According to SevenNet-0 (machine-learned potential), SnTi₂PbO₆ (P4/mmm, #123) (at 9 GPa) has a volume of 12 A^3/atom.
According to PET-OMat-S (machine-learned potential), SrBaAsCl (P4/mmm, #123) has an elastic stiffness coefficient c44 of 12.67 GPa, a Poisson's ratio (Hill) of 0.252, a longitudinal sound velocity v_l (polycrystalline) of 3.703 km s⁻¹, a polycrystalline transverse sound velocity of 2.133 km s⁻¹ and a Debye temperature from elastic constants of 218.4 K.
At the r²SCAN level, GeSiCSn (Pmm2, #25) shows a volume of 18 A^3/atom.
At the PBE+D3(BJ) level, ordered In₀.₅Ga₀.₅Se (P3̄m1, #164) shows a bulk modulus of 28 GPa.
At the GGA-PBEsol level, CoAgCaAs₂ (I4̄m2, #119) ((110) biaxial strain, ε_∥ = -2.25%, ε_⊥ = 0) (remark: not the ground state) shows a calculated band gap of 0.0 eV.
According to GGA-PBEsol, HfO₂ (P4₂/nmc, #137) (-2% (001) biaxial strain) has a perpendicular strain ε_⊥ along the (001) normal of 0.956 %.
At the PET-OMat-S (machine-learned potential) level, Sn₂Gd₂O₇ (Fd3̄m, #227) ((001) biaxial strain, ε_∥ = -4.5%, ε_⊥ = 0) shows a ΔE vs. the undeformed cell of 73.06 meV atom⁻¹ and a half-trace of the in-plane stress tensor (compression negative) of -21.31 GPa.
According to GGA-PBE, Ni₃IrSi₄ (Pm, #6) has a formation energy of -0.6 eV per atom.
According to rigid-ion Morse (force field), argutite (GeO₂) ((110) biaxial strain, ε_∥ = +2.25%, ε_⊥ = 0) has a ΔE vs. the undeformed cell of 20.05 meV atom⁻¹ and a half-trace of the in-plane stress tensor (compression negative) of 14.36 GPa.
At the rev-vdW-DF2 level, MoNbSe₄ (P6̄m2, #187) (+1.5% (0001) biaxial strain) shows a volume of 22 A^3/atom.
According to GGA-PBEsol, Al₂GaN₃ (P3m1, #156) (+1% (0001) biaxial strain) has a conduction-band effective mass of 0.27 m₀.
At the SCAN level, SiO2 (Pna21) shows a conduction-band effective mass of 0.54 m₀. When SiO2 (amorphous) is measured, the electron mass is 0.5 m_e (film, tunnelling effective mass, thermally grown thin oxide, Fowler-Nordheim tunnelling).